Simulation summary

Task: estimate the r²SCAN+rVV10 result for a surface Ga atom (bonded to 5 O; 4.4 Å below the adsorbate-free surface's top heavy atom) beside reacted SiMe3Cl (split into C3H9Si (on O) and Cl (on In)) on a-InGaZnO$_{4}$ functionalized with OH at 6.9 groups/nm² (adsorption density 0.86 nm⁻²) (remark: one small patch, and a learned potential made the glass; the surface is metastable, as it has a lower form; other products may be lower).
Answer: shortest Ga-O bond distance 1.85 angstrom and maximum bond distance r$_{max}$(Ga–O) 2.07 angstrom

Task: estimate the HSE06-D3//r²SCAN+rVV10 result for AlH3(NMe3) adsorbed on α-cristobalite SiO2(101) with 4.9 single silanols per nm² (coverage 0.61 per nm², intact) (remark: the same calculation in r2SCAN+rVV10 missed its lab check).
Answer: E$_{ad}$ (negative values indicate attraction to the surface) -0.94 eV